gaseous C2H9B3Cl2N4 (SMILES CN(C)B1NB(Cl)NB(Cl)N1), from the crystal with space group P-1, 4 formula units per primitive cell by rev-vdW-DF2 → μ 3.70 D, lowest harmonic frequency 4 cm^-1, average boron–chlorine bond length 1.785 Å, average boron–nitrogen bond length 1.432 Å
TS-2 of aqueous HF2⁻ attack cleaving the Si–Si bond in SiH2(SiH3)-SiH3, a silicon cluster model, 1 further explicit water, etchant at 1 mol/L, associative path; at this point: Si-Si breaks and 2 H transfers by B3LYP-D4/C-PCM → Si–Si_LG distance (LG: leaving group) 3.514 Å, imaginary frequency magnitude 1279 cm^-1
freestanding anatase (I41/amd) TiO2 (100) slab with 8 cation layers, 2×1 cell, with 2 × (O replaced by 2 Cl) on each face per 72 Å² cell by PBEsol on r2SCAN+rVV10 geometries (remark: not checked against measurements; these methods wrongly put other TiO2 phases below rutile) → ΔEf with respect to the bulk rutile (P42/mnm) phase and free HCl and H2O at 0 K 5.0 meV per cation, bulk transformation energy from rutile (P42/mnm) to the polymorph from which the slab was cut -63.4 meV per cation
zinc blende GaN co-doped with 8.33% Mg and 8.33% Sn on the cation sites, stress-free, one quasi-random Ga40Mg4Sn4N48 cell by r2SCAN+rVV10 → Q_Bader(Ga), mean 1.65 e, Q_Bader(Sn), mean 2.00 e, Q_Bader(Mg), mean 1.69 e, Q_Bader(N), mean -1.68 e